DFT results

ScAlN$_{2}$ (space group Cmmm, orthorhombic)
functional: PBEsol
density: 4.189 g/cm³
mean distance to the nearest neighbour: 2.054 Å
lattice constant a: 4.353 Å
lattice constant b: 12.61 Å
lattice constant c: 4.330 Å
mean distance from the Al site to its 6 nearest neighbours: 2.125 Å